Computed values

Task: estimate the r2SCAN+rVV10 result for CsLuCdTe3 [Cmcm].
Answer: a-axis hole effective mass 0.21 m_0, c-axis hole mass m_h,c 0.91 m_0 and hole effective mass along the b axis 2.6 m_0

Q: What does DFT-r2SCAN give for Ti3Ni2Pd2As4 [Pm]?
A: The intraband plasma frequency is 1.02 eV, the RMS Fermi velocity is 2.02 ×10⁵ m/s, the ρ·λ is 102 ×10⁻¹⁶ Ω m², the smallest principal plasma frequency is 0.80 eV, the max. plasma freq. is 1.16 eV and the product of bulk resistivity and mean free path (ρ_0λ) along the optimal axis is 83.1 ×10⁻¹⁶ Ω m².

Q: What does r2SCAN+U give for Ba4NpPu3O12 [R-3]?
A: The mean Bader charge on barium atoms is 1.58 e, the mean Bader charge on neptunium atoms is 2.46 e, the mean Bader charge on plutonium atoms is 2.40 e and the mean Bader charge on oxygen atoms is -1.33 e.

Q: What does DFT-r2SCAN give for Co6Zn2CN [P4/mmm]?
A: The bulk modulus B_0 is 221 GPa.

Q: What does DFT-r2SCAN give for Ti2NbPd8 [C2/m]?
A: The real part of the dielectric constant at a wavelength of 633 nm is 9.7 and the ε_2 at 633 nm is 30.

Q: What does DFT-r2SCAN give for Zr8C2O [C2/m]?
A: The electric field gradient (EFG) V_zz at carbon nuclei is 1.48 ×10²¹ V/m², the C quadrupolar asymmetry parameter η_Q is 0.22, the electric field gradient (EFG) V_zz at oxygen nuclei is -1.60 ×10²¹ V/m², the O quadrupolar asymmetry parameter η_Q is 0.14, the O NQCC (absolute value) is 0.988 MHz and the highest ν_NQR(O) is 0.295 MHz.

Experiment gives Se (P3121) a cohesive energy of 2.35 eV per atom (sublimation energy). Experiment gives Se (phase not stated) a density of 4.79 g/cm³ (given as specific gravity).
Q: What does r2SCAN+rVV10 give for Se (selenium) [C2/c]?
A: The E_above_hull is 74 meV/atom, the cohesive energy is 2.63 eV atom⁻¹ and the crystallographic density D_x is 4.54 g/cm³.

Q: What does DFT-r2SCAN give for Zr11Co4Cu9 [Cmmm]?
A: The electric field gradient (EFG) V_zz at cobalt nuclei is 6.27 ×10²¹ V/m², the Co quadrupolar asymmetry parameter η_Q is 0.36, the Co NQCC (absolute value) is 63.7 MHz and the highest ν_NQR(Co) is 13.5 MHz.

Task: estimate the DFT-r2SCAN result for Mg2InAlF8 [C2/m].
Answer: E_above_hull 121 meV/atom, cohesive energy 4.77 eV atom⁻¹ and crystallographic density D_x 3.48 g/cm³

Task: estimate the DFT-r2SCAN result for NiCuGa4 [I4/mcm].
Answer: volume per atom 14.6 Å3/atom

Q: What does r2SCAN+rVV10 give for FrCdAuS2 [Cmme]?
A: The E_above_hull is 0.0 meV/atom, the crystallographic density D_x is 7.00 g/cm³ and the formation energy per atom including spin-orbit coupling is -0.850 eV atom⁻¹.

Task: estimate the r2SCAN+rVV10 shifted to the HSE06 gap result for Rb2BaNp2S7 [I4/mmm].
Answer: zero-frequency electronic refractive index 2.75, optical permittivity ε_opt 7.58, n at 589 nm 2.63, birefringence in the long-wavelength limit 0.076, birefringence at 589 nm 0.692 and photon energy at which the direct absorption coefficient reaches 1 μm⁻¹ 1.16 eV

Q: What does DFT-r2SCAN give for K2Pb(OH)6 (potassium hexahydroxoplumbate(IV)) [R-3]?
A: The E_f is -1.27 eV atom⁻¹.

Q: What does DFT-r2SCAN give for WRhPt2 [Pmmn]?
A: The ρλ figure of merit along the worst transport axis is 32.8 ×10⁻¹⁶ Ω m².

Q: What does DFT-r2SCAN give for Sr2CaIrO6 [I4/m]?
A: The net magnetization is 0.00 μ_B/atom.

Task: estimate the r2SCAN with spin–orbit coupling result for Rb2ZrAt6 [Fm-3m].
Answer: valence-band spin-splitting energy 0.00 meV, valence-band linear Rashba/Dresselhaus spin-splitting coefficient 0.00 eV Å, spin splitting Δ_CB 0.00 meV and spin-splitting strength α in the conduction band 0.00 eV Å